Calculated properties

Within HSE, the nitrogen-nitrogen pair (N_O–N_O) in InGaZnO4 (IGZO) (P2/m, no. 10) (Ga and Zn ordered in rows, charge +2, spin 1, on the O site with 2 Ga and 2 Zn at a mean 1.99 Å and the O site with 3 In and 1 Zn at a mean 2.12 Å, about C1 symmetry, nucleus: N with 1 N at 1.29 Å, 1 Zn at 2.01 Å and 1 In at 2.22 Å, part of the defect and with the most spin) (remark: the ground state is unsure) is found to have a ¹⁴N A-tensor eigenvalue of smallest magnitude of -9.15 MHz, a ¹⁴N principal hyperfine coupling constant (middle by magnitude) of 20.9 MHz, a ¹⁴N HFC tensor principal value of greatest magnitude of 40.3 MHz and a core-polarization correction to the ¹⁴N Fermi-contact hyperfine coupling of -25.7 MHz. the F-43m GaP host with magnesium incorporated at 3.12% of the gallium lattice positions (7.7×10²⁰ cm⁻³) (non-SOC calculation, ordered array of neutral impurities, host at its undoped r2SCAN lattice constants) was studied in r²SCAN (remark: not checked against measurements), where its L-valley energy relative to the conduction band minimum in the undoped host equals 0.184 eV, its change in L-valley energy upon doping, measured from the conduction band edge equals -0.006 eV, its Γ-valley energy relative to the conduction band minimum in the undoped host equals 0.486 eV and its doping-induced shift of the Γ valley relative to the conduction band edge equals 0.021 eV. Within a mean-field microkinetic model on optB88-vdW//rev-vdW-DF2 (worse than guessing on published processes), thermal ALD of ruthenium films on Ru(10-15) from the cyclohexadiene complex Ru(chd)(CO)3 with O3 as the second reactant (doses: 10 Pa for 2 s then 100 Pa for 10 s, with 5 s purges, chd: 1,3-cyclohexadiene) (remark: this model missed its lab check; every site acts as a step edge in the model; the precursor already loosens a ligand as it lands; the model has no sink for the precursor's carbon, so any that stays limits growth; saturation is unsure, as dense layers rebuild the surface; unlimited, CVD-like growth from an endless supply of gas, with solid C favoured) is found to have a net areal density of Ru atoms added per cycle at 200 °C of 250 atoms/nm², a net areal density of Ru atoms added per cycle at 300 °C of 1900 atoms/nm² and a net areal density of Ru atoms added per cycle at 400 °C of 9000 atoms/nm². one Pd atom filling a single Ni vacancy 5.0 Å beneath the Ni/Si-terminated (010) facet of NiSi (shortest axis b, longest axis c) was studied in BEEF-vdW on rescaled rev-vdW-DF2 geometries (remark: the same calculation in rev-vdW-DF2 missed its lab check on pure metals), where its E_sub (Pd from Pd(s), Ni to FM Ni(s)) equals 0.33 eV. A surface Pt atom (bonded to 9 Pt, and to C and O of the adsorbate; 0.4 Å above the adsorbate-free surface's top heavy atom) beside the adsorbed product of the step OMe* → O* + CH3* (earlier: OMe is adsorbed alone) on clean (111) surface of platinum (θ = 0.94 nm⁻²) was studied in RPBE ΔSCF on r2SCAN+rVV10 geometries (remark: the program warned about the relaxation's electronic state; the product may have lower forms), where its Pt 4f7/2 BE (vs. EF, one-point calibration to experiment) equals 71.68 eV and its Pt 4f7/2 core-level shift with respect to the substrate line equals 0.62 eV. Within DD-PBE0, chlorine substituting for oxygen in amorphous gallium zinc oxide with Ga:Zn = 1:2 (where the host O had one 1.92 Å bond to Ga and three bonds to Zn of 1.96, 1.99 and 2.09 Å) (remark: a learned potential made the glass; not checked against measurements; one site in one model; one of its charges may have a lower form; includes a lasting rearrangement of the glass) is found to have a (-/+) CTL below the CBM of -0.10 eV. the reaction CH3OH* → CH3* + OH* on Rh(211) precovered with 2.8 CH2CHCH2 per nm² (1.07 nm² cell) was studied in RPBE//rev-vdW-DF2 (remark: not checked against measurements), where its reaction energy with each species adsorbed separately equals 0.07 eV. the oxidation of the Si–H bond in the silicon cluster model Si(SiH3)2(OH)–H by aqueous H2SO5 (alternative pathway (not the lowest found), one-step oxidation, +3 explicit H2O, 1 M etchant preassociated) was studied in PBE0-D3(BJ)/SMD//B3LYP-D4 (remark: this method missed its lab check), where its free energy of activation ΔG_act (25 °C, max. rise from reactants or any prior minimum) equals 92.3 kJ mol⁻¹.